Calculated properties

Calculations on the gas-phase dissociative ionization e⁻ + Sn(OtBu)4 → Sn(OtBu)3⁺ + OtBu + 2 e⁻ with B2GP-PLYP-D3(BJ)//ωB97X-D3(BJ) (remark: not checked against measurements) yield a thermochemical threshold at 0 K of 10.19 eV. Calculations on the gas-phase ion-pair formation e⁻ + RuCl2(CO)4 → RuCl2(CO)3⁻ + CO⁺ + e⁻ with PBE0-D3(BJ)//ωB97X-D3(BJ) (remark: not checked against measurements) yield a thermochemical threshold at 0 K of 12.37 eV. With ωB97M-V//ωB97X-D3(BJ), we obtain for the gas-phase ion-pair formation e⁻ + SiH2(iPr) → SiH(iPr)⁺ + H⁻ + e⁻ (remark: not checked against measurements) a thermochemical threshold at 0 K of 9.88 eV. With B2GP-PLYP-D3(BJ)//ωB97X-D3(BJ), we obtain for the gas-phase ion-pair formation e⁻ + GaMe2(SiMe3) → GaMe(SiMe3)⁺ + CH3⁻ + e⁻ (remark: not checked against measurements) a thermochemical threshold at 0 K of 8.51 eV. Calculations on the gas-phase ion-pair formation e⁻ + GaEtCl → GaEt⁺ + Cl⁻ + e⁻ with CCSD(T)//ωB97X-D3(BJ) (remark: not checked against measurements) yield a thermochemical threshold at 0 K of 6.90 eV. Calculations on the gas-phase dissociative ionization e⁻ + Zn(NEt2)2 → Zn(NEt2) + NEt2⁺ (rearranged) + 2 e⁻ with r2SCAN-D4//ωB97X-D3(BJ) (remark: not checked against measurements) yield a thermochemical threshold at 0 K of 8.19 eV. Calculations on the gas-phase dissociative electron attachment e⁻ + TiF2(NMe2) → TiF2⁻ + NMe2 with PBE0-D3(BJ)//ωB97X-D3(BJ) (remark: not checked against measurements) yield a thermochemical threshold at 0 K of 2.74 eV. With ωB97M-V//ωB97X-D3(BJ), we obtain for the gas-phase dissociative ionization e⁻ + SiF2(OMe) → SiF(OMe) + F⁺ + 2 e⁻ (remark: not checked against measurements) a thermochemical threshold at 0 K of 21.71 eV. Calculations on dissociative electron capture by gaseous ZrO(OH)2 to give Zr(OH)2⁻ and atomic oxygen with B2GP-PLYP-D3(BJ)//ωB97X-D3(BJ) (remark: not checked against measurements) yield a thermochemical threshold at 0 K of 7.01 eV. With CCSD(T)//ωB97X-D3(BJ), we obtain for dissociative electron capture by gaseous SnH3F to give SnH3⁻ and atomic fluorine (remark: not checked against measurements) a thermochemical threshold at 0 K of 3.16 eV. With PBE0-D3(BJ)//ωB97X-D3(BJ), we obtain for the gas-phase ion-pair formation e⁻ + Fe(CO)3(N2) → Fe(CO)2(N2)⁻ + CO⁺ + e⁻ (remark: not checked against measurements; the double hybrid and the other functionals disagree) a thermochemical threshold at 0 K of 14.08 eV. Calculations on the dissociative attachment process e + RhClBr → Br⁻ + RhCl in the gas phase with CCSD(T)//ωB97X-D3(BJ) (remark: not checked against measurements) yield a thermochemical threshold at 0 K of -0.62 eV. With ωB97M-V//ωB97X-D3(BJ), we obtain for the gas-phase ion-pair formation e⁻ + BMe2(NEtMe) → BMe(NEtMe)⁺ + CH3⁻ + e⁻ (remark: not checked against measurements) a thermochemical threshold at 0 K of 9.76 eV. With PBE0-D3(BJ)//ωB97X-D3(BJ), we obtain for the dissociative attachment process e + TaBr2 → Br⁻ + TaBr in the gas phase (remark: not checked against measurements; includes a large, rough spin-orbit shift; a ground state's spin is unsure) a thermochemical threshold at 0 K of 1.39 eV. With ωB97M-V//ωB97X-D3(BJ), we obtain for the gas-phase dissociative electron attachment e⁻ + GaMe2(nBu) → GaMe2 + nBu⁻ (remark: not checked against measurements) a thermochemical threshold at 0 K of 3.10 eV. Calculations on the gas-phase dissociative ionization e⁻ + MgCl(OtBu) → MgCl⁺ + OtBu + 2 e⁻ with r2SCAN-D4//ωB97X-D3(BJ) (remark: not checked against measurements) yield a thermochemical threshold at 0 K of 11.66 eV. Calculations on the gas-phase dissociative electron attachment e⁻ + c-C4H3F5 → C4H3F4 (SMILES F[C]1CC(F)C1(F)F) + F⁻ (parent molecule: 1,1,2,2,3-pentafluorocyclobutane) with r2SCAN-D4//ωB97X-D3(BJ) (remark: not checked against measurements) yield a thermochemical threshold at 0 K of 1.61 eV. Calculations on the gas-phase ion-pair formation e⁻ + TiF2Cl → TiF2⁺ + Cl⁻ + e⁻ with CCSD(T)//ωB97X-D3(BJ) (remark: not checked against measurements) yield a thermochemical threshold at 0 K of 9.24 eV. Calculations on the gas-phase electron-impact dissociative ionization CF3COOH + e⁻ → CF3CO2⁺ (weakly bound complex) + H + 2e⁻ (parent molecule: trifluoroacetic acid) with ωB97M-V//ωB97X-D3(BJ) yield a thermochemical threshold at 0 K of 12.27 eV. With CCSD(T)//ωB97X-D3(BJ), we obtain for the gas-phase dissociative ionization e⁻ + LaCl2(NHMe) → LaCl(NHMe) + Cl⁺ + 2 e⁻ (remark: not checked against measurements) a thermochemical threshold at 0 K of 18.25 eV. With PBE0-D3(BJ)//ωB97X-D3(BJ), we obtain for the gas-phase dissociative electron attachment e⁻ + SnMe2(NMe2) → SnMe2⁻ + NMe2 (remark: not checked against measurements) a thermochemical threshold at 0 K of 0.78 eV. With B2GP-PLYP-D3(BJ)//ωB97X-D3(BJ), we obtain for the gas-phase dissociative electron attachment e⁻ + VCl3(SMe) → VCl3 + SMe⁻ (remark: not checked against measurements) a thermochemical threshold at 0 K of 0.98 eV. With CCSD(T)//ωB97X-D3(BJ), we obtain for the gas-phase dissociative electron attachment e⁻ + BMe2(NMe3) → BMe2⁻ + NMe3 (remark: not checked against measurements) a thermochemical threshold at 0 K of 0.96 eV. With PBE0-D3(BJ)//ωB97X-D3(BJ), we obtain for the gas-phase dissociative ionization e⁻ + InEt(hmds) → InEt + hmds⁺ (rearranged) + 2 e⁻ (hmds: bis(trimethylsilyl)amido) (remark: not checked against measurements) a thermochemical threshold at 0 K of 7.69 eV.